DFT results

RPBE//r²SCAN+rVV10 gives the β-Si3N4(0001) surface bearing 6.0 OH and 6.0 NH per nm², with 4.0 HCl per nm² adsorbed (surface unit cell of 1.50 nm²) (remark: a rebuilt layer, which a real surface needn't reach; the starting surface has a lower form) a change in vacuum level on surface modification, aligned to the potential in the slab interior of 0.21 eV.
RPBE//r²SCAN+rVV10 gives 4H-SiC(000-1), with one H on each top C atom, after replacing 3.1 H per nm² by Cl (0.98 nm² cell) (remark: on the hexagonally stacked one of this polytype's two terraces; r2SCAN+rVV10 missed its lab check on level shifts) a change in vacuum level on surface modification, aligned to the potential in the slab interior of 1.23 eV.